Q: What does DFT (LDA) give for a tin atom occupying a molybdenum lattice site in hexagonal WMoN2 (P63/mmc) (with 25% tin)?
A: The electronic DOS in a window of about ±0.4 eV centered on the Fermi energy is 0.407 states/eV per atom.